r2SCAN+rVV10 predicts that MoPb$_{15}$S$_{16}$ (space group I4/mmm, tetragonal) has a calculated band gap of 0.00 eV.
r2SCAN+rVV10 predicts that SnGaS$_{3}$Cl (space group R$\bar{3}$, rhombohedral) has a calculated band gap of 2.07 eV.
HSE06 hybrid DFT predicts that Mg$_{3}$YCaLiN$_{4}$ (space group Pc, monoclinic) has a calculated band gap of 3.36 eV.
HSE06 hybrid DFT predicts that In$_{3}$AgSb$_{2}$Te$_{2}$ (space group P$\bar{4}$m2, tetragonal) has a calculated band gap of 0.45 eV.
HSE06 hybrid DFT predicts that Ti$_{5}$CuBiSr$_{3}$Ba$_{2}$O$_{18}$ (space group P3, trigonal) has a calculated band gap of 2.04 eV.
HSE06 hybrid DFT gives MoGa$_{7}$Si$_{8}$O$_{28}$ (space group P1, triclinic) a calculated band gap of 3.17 eV.
HSE06+D3 gives GaNHF (space group P-3m1) a calculated band gap of 4.08 eV.
HSE06 hybrid DFT predicts that Cu4CdZnGe2O8 (space group P1) has a calculated band gap of 1.14 eV.
HSE06 hybrid DFT gives LiB$_{26}$N$_{26}$ (space group R$\bar{3}$, rhombohedral) a calculated band gap of 0.00 eV.
r2SCAN+U gives CuBiO$_{3}$ (space group R3c, rhombohedral) a calculated band gap of 0.35 eV.
r2SCANh gives W$_{8}$Sr$_{24}$PN$_{31}$ (space group Cm, monoclinic) a calculated band gap of 3.01 eV.
HSE06 hybrid DFT predicts that CsPaSb2 (space group P-3m1) has a calculated band gap of 1.45 eV.
r2SCAN meta-GGA gives InNi$_{2}$Lu$_{2}$ (space group Cmmm, orthorhombic) a calculated band gap of 0.00 eV.
r2SCAN meta-GGA predicts that AgGeSiP3 (space group Cm) has a calculated band gap of 0.00 eV.
HSEsol gives orthorhombic CaHfO3 (space group Pnma) a calculated band gap of 6.11 eV.
HSE06 hybrid DFT predicts that NbTh$_{2}$LaO$_{8}$ (space group I$\bar{4}$2m, tetragonal) has a calculated band gap of 5.25 eV.